CsIBr6 (space group C2/m) was studied in AM05 (remark: doubtful: it includes the strain energy of another functional's geometry), where its ΔE (vs. P-1 phase) equals 47.51 meV atom⁻¹.
Within DFT (r2SCAN), Hf3V4N7 (space group C2/m) is found to have a cell volume per atom of 10.2 A^3/atom.
C10H12N2O8S2 (space group P-1) ((001)-plane biaxial strain: +2%) was studied in HSE06+D3, where its computed VBM–CBM gap equals 5.14 eV.
Within DFT (r2SCAN), Sc4Ti2N (space group I4/mmm) is found to have a calculated density of 3.297 g/cm3, a nearest-neighbor distance averaged over all atoms of 2.428 Å, a lattice parameter a of 4.305 Å, a lattice parameter c of 15.74 Å and a mean distance between the titanium site and the 9 closest atoms of 3.194 Å.
Within DFT (r2SCAN), MnFe (space group Cmmm) (remark: doubtful: it relaxed to a cell whose proportions differ from the given one's by over 8%) is found to have a cell volume per atom of 12.7 A^3/atom.
CsZnCoH6 (space group P312) (under 3 GPa pressure) was studied in hybrid DFT (HSE06) (remark: doubtful), where its electron band mass equals 0.85 m_0.
Within DFT (PBEsol), Ga3B5N6Sb2 (space group Pm) (under 5 GPa pressure) is found to have a longest B–neighbour distance in the first coordination sphere of 1.545 Å and a (V − V0)/V0 of -11.13 %.
SrCuO2 (space group Cmcm) was studied in PBEsol+SOC, where its average DOS within approximately ±0.2 eV of the Fermi level equals 0.721 states/eV per atom, its largest atomic spin magnetic moment equals 0.175 μB and its largest magnitude of the atomic orbital moment μL equals 0.020 μB.
TiPt2S6 (space group P-31m) was studied in PET-OMat-S (machine-learned potential) (remark: doubtful: it includes the strain energy of another functional's geometry), where its E_f equals -0.60 eV atom⁻¹.
LiAg2Cl3 (space group Cmmm) was studied in DFT (PBEsol) (remark: doubtful: it relaxed to a cell whose proportions differ from the given one's by over 8%), where its G_VRH equals 10.73 GPa, its Hill-averaged Young's modulus equals 30.03 GPa, its maximum phonon frequency at Γ (simulation cell) equals 218.8 cm⁻¹, its median photon energy of the optical transitions equals 7.492 eV, its total energy with respect to the I4/mmm-ordered phase equals -0.849 meV atom⁻¹ and its Hill-averaged Poisson ratio equals 0.399.
Within hybrid DFT (HSE06), Nb3Fe2Ni (space group I4/mmm) is found to have a net spin moment of 0.58 μB per atom.
Within DFT (PBEsol), BaLiBiTe3 (space group P21/m) is found to have an electron band mass of 0.20 m_0.